Simulation summary

solid C8H18Si2 (SMILES C[Si](C)(C)C#C[Si](C)(C)C), molecular crystal in the P21/c structure, primitive cell of 2 formula units
functional: rev-vdW-DF2
mean Si–C bond distance: 1.869 Å
shortest non-bonded C...H distance between molecules: 2.86 Å
shortest intermolecular hydrogen–hydrogen contact distance: 2.36 Å
shortest non-bonded Si...H distance between molecules: 3.65 Å

solid C14H42Si7 (SMILES C[Si](C)(C)[Si]1([Si](C)(C)C)[Si](C)(C)[Si](C)(C)[Si](C)(C)[Si]1(C)C), molecular crystal, space group C2, 2 formula units per primitive cell
functional: rev-vdW-DF2
mean Si–C bond distance: 1.897 Å
mean Si-Si bond length: 2.364 Å
shortest intermolecular hydrogen–hydrogen contact distance: 2.13 Å
shortest non-bonded C...H distance between molecules: 2.88 Å
shortest non-bonded Si...H distance between molecules: 3.51 Å